formula; system; functional; remark; result
Al(CH3)3I on the (001) face of Al/Cu-terminated η2-CuAl in the b < c < a setting; -; rev-vdW-DF2; this method missed its lab check; E_f (vs. Al(s), CH4(g), HI(g), H2(g)) -0.71 eV
H_i near the o-Hf0.5Zr0.5O2(100)/a-SiO2 interface; 6.4 Å into the amorphous SiO2 from interface 1, bonded to 1 O at charge +1, bonded to 1 Si at charge -1, Fermi level at the VBM of orthorhombic Hf0.5Zr0.5O2, against H2 molecules; r²SCAN; "one site in one model; the H stays a proton, with its electrons on the stack's own atoms; not checked against measurements"; formation energy, charge state 0 2.20 eV
SiH2I adsorbed on Si-terminated IrSi(011) (axes b < a < c) precovered with 2.5 CH2CHCH2 per nm²; 1.57 nm² surface supercell; rev-vdW-DF2; this method missed its lab check on clean surfaces; formation energy E_f with respect to gaseous SiH4, HI and H2 -2.52 eV
Al(N(CH3)2)3F* on RuAl(110) with mixed Al/Ru termination; -; optB88-vdW//rev-vdW-DF2; the same calculation in rev-vdW-DF2 missed its lab check; E_form (ref. Al(s), CH4(g), NH3(g), HF(g), H2(g)) 0.30 eV
SiH3SiH2SiH2 adsorbed on the Co/Si termination of CoSi2(110); -; rev-vdW-DF2; "this method missed its lab check; a bond is so stretched that an adsorbate may be little more than its pieces; some starts fell apart, so it may be short-lived"; reaction energy of formation from gaseous SiH4 and gaseous H2 -2.00 eV
SiH3SiH2SiH2 on iPr-amd-precovered Co/Si-terminated CoSi(100) (1.3 iPr-amd/nm²); 1.56 nm² cell, iPr-amd: N,N'-diisopropylacetamidinate; r2SCAN+rVV10//rev-vdW-DF2; "the same calculation in rev-vdW-DF2 missed its lab check on clean surfaces; the slab's lower magnetic state isn't used"; reaction energy of formation from gaseous SiH4 and gaseous H2 -3.11 eV
H_i near the Si3N4/Al0.25Ga0.75N interface, both polar faces of Al0.25Ga0.75N; 2.0 Å into the amorphous Si3N4 from interface 2, the N face, (000-1), of Al0.25Ga0.75N against Si3N4, bonded to 1 N at charge +1, bonded to 1 N at charge -1, Fermi level at the VBM of Al0.25Ga0.75N, against H2 molecules; HISS; "one site in one model; the defect moves or rebonds away from this site; the H stays a proton, with its electrons on the stack's own atoms; not checked against measurements"; formation energy, charge state 0 0.18 eV
Hf(HCl)(NH2)CpCl adsorbed on Hf/N-terminated HfN(100); -; RPBE//rev-vdW-DF2; "the same calculation in rev-vdW-DF2 missed its lab check; some starts fell apart, so it may be short-lived"; E_form (ref. Hf(s), CH4(g), HCl(g), NH3(g), H2(g)) 3.53 eV
H adatom on Rh(111) precovered with 1.3 hexafluoroacetylacetonate per nm²; 1.57 nm² cell, hfac: hexafluoroacetylacetonate; RPBE//rev-vdW-DF2; the same calculation in rev-vdW-DF2 missed its lab check on clean surfaces; formation energy with H2(g) as the reference state -0.36 eV
carbon interstitial (C_i) in the vicinity of the SiO2–4H-SiC(11-20) interface; 2.5 Å into the amorphous SiO2 from interface 2, bonded to 2 O + 1 Si at charge +2, bonded to 2 O + 1 Si at charge -2, Fermi level at the VBM of 4H-SiC, against graphite; HISS; "one site in one model; includes a wider rearrangement of the stack; its rebonding leaves an atom further out short of a bond; the defect moves or rebonds away from this site; not converged with the cell's size; not checked against measurements"; formation energy, charge state +2 2.19 eV
amorphous indium gallium zinc oxide (In:Ga:Zn = 2:1:2 in atomic ratio) with interstitial oxygen; site that relaxes to a peroxide ion in charge state 0, with one O bonded to Ga at 2.12 Å and In at 2.23 Å and the second O to Ga at 1.94 Å and Zn at 1.97 Å, E_F = E_CBM, μ referenced to ½O2; HSE06 (relaxed in HSE06); "a learned potential made the glass; not checked against measurements, and a related check on crystals missed; one site in one model; includes a lasting rearrangement of the glass; the glass itself moved as HSE06 relaxed it"; formation energy of the defect in the -1 charge state 0.48 eV
NH2NH adsorbed on Ru(10-15) precovered with 1.8 (EtCp) per nm²; 1.69 nm² cell; optB88-vdW//rev-vdW-DF2; the same calculation in rev-vdW-DF2 missed its lab check on clean surfaces; reaction energy of formation from gaseous NH3 and gaseous H2 0.18 eV
HCO adsorbed on Mo(321) precovered with 6.3 Br per nm²; 1.11 nm² cell; optB88-vdW//rev-vdW-DF2; the same calculation in rev-vdW-DF2 missed its lab check on clean surfaces; "formation energy E_f with respect to gaseous CH4, H2O and H2 0.84 eV; adsorption energy penalty vs. the clean surface (positive = weaker binding) 0.68 eV"
C2H5 adsorbed on the Ir(111) surface precovered with 2.9 × 10^14 CH2CHCH2/cm²; 1.03 nm² surface supercell; RPBE//rev-vdW-DF2; the same calculation in rev-vdW-DF2 missed its lab check on clean surfaces; "reaction energy of formation from gaseous CH4 and gaseous H2 2.25 eV; adsorption energy penalty vs. the clean surface (positive = weaker binding) 0.67 eV"
H interstitial near the interfaces of a HfO2/SiO2/Si(001) gate stack; 2.0 Å into the amorphous HfO2 from interface 3, the second interface of SiO2 with HfO2, bonded to 1 O at charge +1, bonded to 2 Hf at charge -1, Fermi level at the VBM of Si, against H2 molecules; HISS; "one site in one model; its depth differs with its charge; not checked against measurements"; formation energy, charge state -1 0.95 eV
an O vacancy holding one H in amorphous Sn-Zn oxide (Sn:Zn = 1:2); mean over sites, Fermi level at the conduction band minimum, against ½O2 and ½H2; DD-PBE0; "a learned potential made the glass; not checked against measurements"; formation energy of the defect in the +1 charge state 3.58 eV